Computed values

With r²SCAN+rVV10, we obtain for monoclinic (P21/c) HfO2 where Y occupies 6.25% of the cation sites and H occupies 3.12% of the anion sites (zero pressure, one Hf30Y2O62H2 SQS) an effective coordination number of Y of 6.9, a mean bond length of Y of 2.237 Å, an effective coordination number of Hf of 6.7, a mean bond length of Hf of 2.124 Å, an effective coordination number of O of 3.4 and a mean bond length of O of 2.131 Å.

With r²SCAN+rVV10, we obtain for Pbca-type antipolar HfO2 with a cation-site Y fraction of 12.5% and a compensating O-site vacancy fraction of 3.12%, dopants filled successively into adjacent cation planes normal to the polar-phase b axis (relaxed lattice, Hf28Y4O62 simulation cell) an effective coordination number of Y of 6.4, a mean bond length of Y of 2.262 Å, an effective coordination number of Hf of 6.6, a mean bond length of Hf of 2.129 Å, an effective coordination number of O of 3.4 and a mean bond length of O of 2.138 Å.